tetragonal BaFe₂PSb [I4mm] / PBEsol / density of states within about 0.2 eV of the Fermi level 0.693 states/eV per atom
TaSe2, sheet, -1% uniaxial strain in its plane, at right angles to a shortest lattice vector / WC / density of states within about 0.2 eV of the Fermi level 0.797 states/eV per atom / energy relative to the unstrained cell 0.984 meV/atom / uniaxial stress, positive in tension -0.901 N/m
tetragonal VTiCN [P4/mmm] / r2SCAN / density of states within about 0.2 eV of the Fermi level 0.515 states/eV per atom / mean Fermi velocity 5.093 10⁵ m/s
orthorhombic RuB₄ [Pnnm] / revPBE / density of states within about 0.2 eV of the Fermi level 0.238 states/eV per atom